When C28H12F4N4O2S2 [P-1] (under 2 GPa pressure) is calculated with r²SCAN+D3(BJ) (remark: doubtful: the cell isn't fully relaxed), the directionally averaged hole effective mass (harmonic mean) is 1.060 mₑ. We ran LDA (VWN) on Sr2CoNbO6 [Fm-3m] (remark: doubtful) and found that its directionally averaged hole effective mass (harmonic mean) is 2.942 mₑ. We ran DFT-PBEsol on Na2HgSnSSe3 [Cm] (remark: doubtful) and found that its directionally averaged hole effective mass (harmonic mean) is 1.005 mₑ. We ran DFT-PBEsol on ordered MgSnP1.5As0.5 [C2] and found that its directionally averaged hole effective mass (harmonic mean) is 0.228 mₑ, its Voigt–Reuss–Hill shear modulus is 24.66 GPa, its E_VRH is 64.77 GPa, its Poisson's ratio (Voigt–Reuss–Hill average) is 0.313 and its polycrystalline longitudinal sound velocity is 4.950 km/s. When ordered Mg0.5Zn0.5PbTe2 [I-4] is calculated with TASK, the directionally averaged hole effective mass (harmonic mean) is 0.615 mₑ. When C7H6N2 [P2_1] is calculated with r²SCAN+D3(BJ) (remark: doubtful), the directionally averaged hole effective mass (harmonic mean) is 6.944 mₑ. When C10H10Cl6IN2P [C2/m] is calculated with r²SCAN+D4 (remark: doubtful), the directionally averaged hole effective mass (harmonic mean) is 2.016 mₑ. We ran DFT-r2SCAN on CsIO3 [R3m] (-2.4% (0001) biaxial strain, out-of-plane dimension fixed) (remark: doubtful: two programs disagree under PBEsol) and found that its directionally averaged hole effective mass (harmonic mean) is 0.828 mₑ.